At the HSE06 hybrid DFT level, tetragonal B3 In1 N4 [P-4m2, no. 115] (remark: doubtful) shows a CBM effective mass of 0.75 m_e.
According to r2SCAN meta-GGA, tetragonal As1 Cu1 S2 Sc2 [I-4m2, no. 119] has a CBM effective mass of 1.11 m_e.
At the GLLB-SC level, orthorhombic Cd2 Se1 Te3 Zn2 [Amm2, no. 38] shows a CBM effective mass of 0.09 m_e.
According to r2SCAN+D3(BJ), monoclinic At6 F3 La1 Lu2 [Cm, no. 8] (remark: doubtful) has a CBM effective mass of 0.81 m_e.
At the HSE06 hybrid DFT level, monoclinic AgBO2 (silver metaborate) [C2/c, no. 15] shows a CBM effective mass of 0.71 m_e.
At the r2SCAN meta-GGA level, monoclinic Bi1 La1 Li2 Se4 [P2/m, no. 10] shows a CBM effective mass of 0.36 m_e.
According to DFT (PBEsol), tetragonal Cr1 Lu2 O6 [I-42m, no. 121] has a CBM effective mass of 1.40 m_e.
According to MS0, MgBeO2 [Cm] has a CBM effective mass of 0.44 m_e.